## 4H-SiC (P63mc) with V on 2.78% of the C sites (1.3×10²¹ cm⁻³), periodic array of neutral dopants, site beside 4 Si (hexagonal), at the undoped r2SCAN lattice, site symmetry m, no spin-orbit coupling
TASK on r2SCAN geometries results
remark: not checked against measurements; another form is close in energy, and other methods may prefer it
calculated mean energy of the third-lowest majority-spin impurity band in the gap (above the valence band edge): 1.48 eV
calculated bottom of the third-lowest majority-spin impurity band in the gap (above the valence band edge): 1.36 eV
calculated top of the third-lowest majority-spin impurity band in the gap (above the valence band edge): 1.55 eV
filling of the third-lowest majority-spin impurity band in the gap: 100 %
share on V of the third-lowest majority-spin impurity band in the gap: 71 %
share on V's neighbors of the third-lowest majority-spin impurity band in the gap: 8 %

## polar orthorhombic (Pca21) Hf0.5Zr0.5O2 with Pr on 6.25% of the cation sites and compensating vacancies on 1.56% of the O sites, stress-free, one quasi-random Hf15Zr15Pr2O63 cell, single domain, axis 1 the long one and 3 along the polarization as counted from fluorite
HSE results
remark: not checked against measurements
piezoelectric constant e33: -1.38 C/m²
piezoelectric constant e31: -1.85 C/m²
piezoelectric constant e32: -1.63 C/m²
piezoelectric constant e15: -0.37 C/m²
piezoelectric constant e24: 0.54 C/m²

## 2×1-reconstructed Si(001), otherwise H-terminated, reaction SiH2Br2(g) → SiH2Br* + Br* (dissociative adsorption) at neighbouring atoms of two dimers in one row (bare Si and bare Si), cell cross-section 2.36 nm² parallel to the surface
r2SCAN+rVV10 results
Si-Si distance at the transition state (a bond that the reaction forms): 3.21 Å
Br-Si distance at the transition state (a bond that the reaction forms): 2.58 Å
Si-Br distance at the transition state (a bond that the reaction breaks): 2.32 Å
lower bound on the transition state's imaginary frequency: 29 cm-1

## an N vacancy near the interface of HfO2 on GaN(0001), 1.5 Å into the GaN from interface 1, the Ga face, (0001), of GaN against HfO2, at a site bonded to 4 Ga
r²SCAN results
remark: one site in one model; shallow levels aren't counted; the defect moves or rebonds away from this site; includes a wider rearrangement of the stack
stable charge with the Fermi level at the VBM of GaN: 3 e
stable charge with the Fermi level at the CBM of GaN: 1 e